First-principles data

Compound, Space group, Case, Method, Remark, Result
single Mo atom on free-standing ML 1T-PtS2 with a top-bottom S vacancy pair at the shortest possible separation, -, -, HSE06+rVV10 on r2SCAN+rVV10 geometries, the same calculation in r2SCAN+rVV10 missed its lab check; includes a lasting relaxation of the sheet; the empty opening is metastable, "energy at the penetration transition state, referenced to the free atom -3.06 eV; ETS for penetration vs. adatom on the pristine sheet -1.59 eV"
unimolecular decomposition of POCl2(g) to PCl2(g) and O(g), -, -, CCSD(T)//ωB97X-D3(BJ), not checked against measurements, BDE at 0 K 4.80 eV
an adlayer of atomic Al on Al-terminated θ-CuAl2(001), -, 1.46 nm² cell, rev-vdW-DF2, -, "Φ(θ = 14.4 nm⁻²) 4.34 eV; mean Bader partial charge summed over each adsorbate, at 14.4 adsorbates per square nanometer 0.10 e; Φ(θ = 15.1 nm⁻²) 4.32 eV; mean Bader partial charge summed over each adsorbate, at 15.1 adsorbates per square nanometer 0.09 e; Φ(θ = 15.7 nm⁻²) 4.33 eV; mean Bader partial charge summed over each adsorbate, at 15.7 adsorbates per square nanometer 0.08 e"
gaseous AlMe2(NMe3), -, name: dimethyl(trimethylamine)aluminium, ωB97M-V//ωB97X-D3(BJ), -, Al 3p weight in the hole orbital created by vertical ionization 51 %; Al 3s weight in the hole orbital created by vertical ionization 22 %; C 2p weight in the hole orbital created by vertical ionization 9 %; H 1s weight in the hole orbital created by vertical ionization 6 %; ionized-orbital character not attributable to occupied free-atom shells (vertical ionization) 8 %; root-mean-square (RMS) radius of the orbital from which the electron is removed in vertical ionization 1.9 Å
a vacancy of O at the 180° domain wall on (100) in polar orthorhombic (Pca21) HfO2, -, "with the tetragonal pattern kept and the polar layers in register, charge 0, defect at (0.25, 0.25, 0.25) of the non-polar parent's cell, 4-fold O site, one defect per 51 Å² of wall, wall moving with oxygen staying in its cation tetrahedron", PBEsol on r2SCAN+rVV10 geometries, not checked against measurements; depends on the cell's width, "barrier to domain-wall motion in the defect-free reference, same wall area 0.321 eV"
"Si(100)-(2×1), with one F on each dimer atom", -, "Cl atom (bonded to Si of the surface) of reacted BCl3 (split into BCl2F (with F from the slab, with no bond to the surface) and Cl (on Si)), coverage 0.85 per nm²", r2SCAN ΔSCF on r2SCAN+rVV10 geometries, not checked against measurements; other products may be lower, ΔBE(Cl 2p3/2) vs. Cl bonded to B in BCl3(g) -1.71 eV; initial-state Cl 2p3/2 chemical shift referenced to B-bonded Cl in the free BCl3 molecule 0.52 eV; final-state component ΔE_final of the Cl 2p3/2 shift from Cl bonded to B in BCl3 gas -2.23 eV
gas-phase reaction Ir(MeCp)(C2H4)2 → Ir(C2H4)2 + MeCp, -, -, a collision-limit estimate on CCSD(T)//PBE0-D3(BJ), not checked against measurements, log₁₀ of the upper-bound high-pressure-limit rate coefficient in s⁻¹ at 200 °C -20.1; log₁₀ of the upper-bound high-pressure-limit rate coefficient in s⁻¹ at 300 °C -13.0; log₁₀ of the upper-bound high-pressure-limit rate coefficient in s⁻¹ at 400 °C -8.0
B3 aluminium phosphide, -, cobalt interstitial (Co_i), r2SCAN, -, "r_min(Co–P), charge state q = +2 2.35 Å; r_min(Co–Al), charge state q = +1 2.47 Å; r_min(Co–P), charge state q = 0 2.34 Å"
gaseous PdCl, -, name: palladium monochloride, binary-encounter-Bethe (BEB) theory on Hartree-Fock orbitals with an ωB97M-V threshold, not checked against measurements; Hartree-Fock's electronic state may differ from DFT's, "σ_ion (total, electron impact, 70 eV) 9.13 Å²; σ_ion (total, electron impact, 100 eV) 8.88 Å²; σ_ion (total, electron impact, 200 eV) 7.16 Å²; σ_ion (total, electron impact, 500 eV) 4.30 Å²; σ_ion (total, electron impact, 1000 eV) 2.63 Å²"
boron nitride, F-43m, "oxygen at the nitrogen position (O_N), charge 0, spin 1/2, about Td symmetry, nucleus: N with 4 B at 1.56 to 1.57 Å, 3.88 Å from the atom with the most spin, mean of 12 alike", HSE06, this charge is never the stable one; may not be the lowest state of this charge; not fully relaxed; the cell is far too small for this state, ¹⁴N principal hyperfine coupling constant (smallest in magnitude) 12.2 MHz; ¹⁴N principal hyperfine coupling constant (middle by magnitude) 12.2 MHz; largest-magnitude principal value of the ¹⁴N hyperfine tensor 12.2 MHz; core contribution to A_iso(¹⁴N) 0.31 MHz
Cu, Fm-3m, "Mo migration by the vacancy mechanism, on Cu's site, paired with a vacancy of Cu", r2SCAN, -, molybdenum Bader net charge in the minimum-energy state 0.59 e; magnetic moment of Mo in the lowest-energy state 0.57 μB; relaxation volume in the lowest-energy state 1.9 Å³; minimum Mo-Cu distance in the ground state 2.56 Å
gas-phase dissociation SiH2=NH → SiH2 + NH, -, parent molecule: silanimine, ωB97M-V//ωB97X-D3(BJ), not checked against measurements, BDE at 0 K 4.57 eV